Within r2SCAN, Sr2AgAu3Al6 (P-6m2, no. 187) is found to have a mean density of states in a window of roughly ±0.4 eV centred on EF of 0.301 states/eV per atom, a highest Γ-point phonon frequency of the simulation cell of 361.4 cm-1 and a mixing energy relative to SrAg2Al3 and SrAu2Al3 in the P6/mmm structure of -1.414 meV atom⁻¹.

Within HSEsol, ScZn2 (P6/mmm) is found to have a mean density of states in a window of roughly ±0.4 eV centred on EF of 0.485 states/eV per atom.

In4Pd4BiSb3 (P-43m, no. 215) was studied in r2SCAN, where its mean density of states in a window of roughly ±0.4 eV centred on EF equals 0.392 states/eV per atom.

Within HSE06, Ti4RuPd (P4/mmm, no. 123) is found to have a mean density of states in a window of roughly ±0.4 eV centred on EF of 0.527 states/eV per atom.